| compound | space group | case | theory | remark | result |
|---|---|---|---|---|---|
| HfSiO4 | I41/amd | Fe on Hf's site, charge 0, spin 3, about C1 symmetry, nucleus: O with 1 Si at 1.63 Å, 1 Fe at 2.11 Å and 1 Hf at 2.26 Å, 2.11 Å from the atom with the most spin | HSE06 | the ground state is unsure | principal ¹⁷O hyperfine value (smallest in size) -9.62 MHz; principal ¹⁷O hyperfine value (middle in size) -11.5 MHz; principal ¹⁷O hyperfine value (largest in size) -15.3 MHz; core-polarization part of the isotropic ¹⁷O hyperfine coupling 1.69 MHz |
| α-alumina | R-3c, No. 167 | point defect Ni_i, net spin 1 μB at charge -1 and 0 μB at charge -2 | HSE06 | one charge is never the lowest (negative U) | mass-weighted displacement ΔQ between the charge states (-1/-2) 4.24 amu^½ Å; largest displacement of an atom between the charge states (-1/-2) 0.65 Å |